red bronze KMo3O9 (C2/m)
functional: r²SCAN+U
net magnetic moment μ: 0.00 μB per atom

SnAg5Mg6 (Immm, No. 71), 119Sn Mössbauer parameters
functional: r2SCAN
Sn isomer shift relative to CaSnO3 or SnO2: 2.17 mm/s

Mo3W4Nb (Pmmm, No. 47)
functional: r2SCAN
minimum W–Mo interatomic distance: 2.72 Å
minimum Nb–W interatomic distance: 2.75 Å

NaLaScNbO6 (C2/m)
functional: r2SCAN
n(Nb 4d) per atom summed over filled states: 2.5
normalized first moment of the occupied Nb 4d projected density of states about the VBM: -3.48 eV
n(O 2p) per atom summed over filled states: 4.9
normalized first moment of the occupied O 2p projected density of states about the VBM: -1.88 eV